First-principles data

CsKScBiSe4 in P2/m; WC; hole conductivity effective mass (directional harmonic mean) 0.744 mₑ
YMoN3 in P2_1/m; DFT (r2SCAN); hole conductivity effective mass (directional harmonic mean) 0.751 mₑ
NaLiHgSiSe4 in I-4; DFT (r2SCAN); hole conductivity effective mass (directional harmonic mean) 1.223 mₑ; highest Γ-point phonon frequency of the simulation cell 429.7 cm⁻¹; ΔE_mix vs. I-42m Li2HgSiSe4 and I-42m Na2HgSiSe4 10.87 meV per atom
Li3Bi in Immm; DFT (PBEsol); hole conductivity effective mass (directional harmonic mean) 0.217 mₑ; G_VRH 23.40 GPa; Young's modulus (Voigt–Reuss–Hill average) 55.72 GPa; highest Γ-point phonon frequency of the simulation cell 382.2 cm⁻¹; isotropic Poisson ratio (VRH) 0.191; longitudinal acoustic velocity (polycrystalline average) 3.431 km/s
In2BiSbS6 in Pmn2_1; r²SCAN+D3(BJ)-ATM (remark: doubtful); hole conductivity effective mass (directional harmonic mean) 1.401 mₑ
Ga2Se2S in Cm; DFT (LDA); hole conductivity effective mass (directional harmonic mean) 0.613 mₑ; ΔE_mix vs. Cmc21 Ga2S3 and Cmc21 Ga2Se3 12.62 meV per atom
BaSrLuAsO6 in F-43m; DFT (PBEsol) (remark: doubtful); hole conductivity effective mass (directional harmonic mean) 1.537 mₑ
SrCaNCl in R3m; MGGAC (remark: doubtful); hole conductivity effective mass (directional harmonic mean) 2.986 mₑ
GaPSiSe in P3m1; MGGAC; hole conductivity effective mass (directional harmonic mean) 0.424 mₑ
Al3N2P in P31m; vdW-DF3-opt1; hole conductivity effective mass (directional harmonic mean) 0.597 mₑ
NiO2F2 in P-1; TASK (remark: doubtful); hole conductivity effective mass (directional harmonic mean) 4.685 mₑ
K2H6SiO6 in R-3; TASK (remark: doubtful); hole conductivity effective mass (directional harmonic mean) 6.590 mₑ
CsKO2 in C2/c; DFT (r2SCAN); hole conductivity effective mass (directional harmonic mean) 3.513 mₑ
CdHg2ZnTe4 in Amm2; DFT (r2SCAN); hole conductivity effective mass (directional harmonic mean) 0.080 mₑ
MoW3O12 in Pm; DFT (r2SCAN) (remark: doubtful); hole conductivity effective mass (directional harmonic mean) 1.557 mₑ
Cd2Be2SSe3 in Amm2; DFT (LDA); hole conductivity effective mass (directional harmonic mean) 0.289 mₑ
CuZnAlSe3 in Cm; hybrid DFT (HSE06) (remark: doubtful); hole conductivity effective mass (directional harmonic mean) 0.782 mₑ
Cd3Hg3Se2S4 in Cm; r²SCAN+rVV10; hole conductivity effective mass (directional harmonic mean) 0.164 mₑ
BeAg2I4 in I-42m; mBJ; hole conductivity effective mass (directional harmonic mean) 0.879 mₑ
CdZn4Te4S in I-4; DFT (r2SCAN); hole conductivity effective mass (directional harmonic mean) 0.275 mₑ
Ga4SeS3Te2 in Cm; DFT (PBEsol); hole conductivity effective mass (directional harmonic mean) 0.507 mₑ; highest Γ-point phonon frequency of the simulation cell 363.4 cm⁻¹; ΔE_mix vs. I41md Ga2Se2Te and I41md Ga2S2Te 0.220 meV per atom
ZrAuAl in F-43m; DFT (r2SCAN) (remark: doubtful: two programs disagree under PBEsol); hole conductivity effective mass (directional harmonic mean) 0.302 mₑ
Ba2AgAs in Fm-3m; BEEF-vdW; hole conductivity effective mass (directional harmonic mean) 0.291 mₑ; G_VRH 19.35 GPa; Young's modulus (Voigt–Reuss–Hill average) 47.86 GPa; single-crystal elastic constant C11 64.47 GPa; single-crystal elastic constant C12 13.16 GPa
IrSF in P3m1; DFT (LDA); hole conductivity effective mass (directional harmonic mean) 1.382 mₑ